Calculated properties

GGA-PBEsol run on V2W2CN3 (space group Fmm2), neutral missing W atom (Va_W), supercell of 24 atoms finished: DOS near E_F (about ±0.4 eV) = 0.336 states/eV per atom, spin polarisation in the vicinity of the Fermi level = 2.13 %, total spin moment per cell = 0.363 Bohr magnetons, maximum atom-resolved spin moment = 0.111 Bohr magnetons
LDA run on Mn6BGe2 (space group P-62m) finished: DOS near E_F (about ±0.4 eV) = 1.152 states/eV per atom, spin polarisation in the vicinity of the Fermi level = 4.13 %, maximum atom-resolved spin moment = 2.602 Bohr magnetons
r²SCAN run on TiCoAl4 (space group Amm2), neutral missing Al atom (VAl) (site 2 of 4), supercell of 36 atoms finished: DOS near E_F (about ±0.4 eV) = 0.555 states/eV per atom
r²SCAN run on Sc2Pd3Al (space group P-3m1), neutral antisite Sc on the Pd sublattice (ScPd) (next to 3 Al, 6 Pd and 5 Sc), supercell of 48 atoms finished: DOS near E_F (about ±0.4 eV) = 0.565 states/eV per atom
r2SCAN+SOC run on Nb6WPd (space group I4/mmm), Zr-for-Nb substitution (ZrNb) (next to 12 Nb, 1 Pd and 1 W), substituted fraction x = 1/24 finished: DOS near E_F (about ±0.4 eV) = 0.815 states/eV per atom
mBEEF run on La2InGa4Al3 (space group P-4m2), Si-for-Ga substitution (SiGa) (site 1 of 3), substituted fraction x = 1/12 finished: DOS near E_F (about ±0.4 eV) = 0.458 states/eV per atom
HSE run on ZrRuAl (space group Cmcm) finished: DOS near E_F (about ±0.4 eV) = 0.414 states/eV per atom
GGA-PBEsol run on ordered Sn0.4Ge0.6 (space group Cm) finished: DOS near E_F (about ±0.4 eV) = 0.106 states/eV per atom
TM run on Mo4C3 (space group R3m), neutral missing Mo atom (VMo) (site 3 of 4), supercell of 28 atoms finished: DOS near E_F (about ±0.4 eV) = 0.572 states/eV per atom
GGA-PBEsol run on Ca10PbSb5 (space group Amm2), far pair finished: DOS near E_F (about ±0.4 eV) = 0.312 states/eV per atom, energy change ΔE on forming the pair from isolated defects = -0.029 eV
r2SCAN+rVV10 run on Ti2WMoTe8 (space group P-6m2), Cr-for-W substitution (CrW), substituted fraction x = 1/4 finished: DOS near E_F (about ±0.4 eV) = 0.331 states/eV per atom, spin polarisation in the vicinity of the Fermi level = -6.88 %, total spin moment per cell = 0.169 Bohr magnetons, maximum atom-resolved spin moment = 2.603 Bohr magnetons
r²SCAN run on Sc3Cu7Zn2 (space group C2/m), neutral Cu vacancy (7-fold site), 36-atom cell finished: DOS near E_F (about ±0.4 eV) = 0.628 states/eV per atom